Computed values

## atomic H on H-precovered Ru(0001) (10.1 H/nm²), surface cell area 1.59 nm²
rev-vdW-DF2 results
remark: the search may have missed a lower arrangement of the layer
minimum adsorbate–surface H–Ru distance: 1.86 Å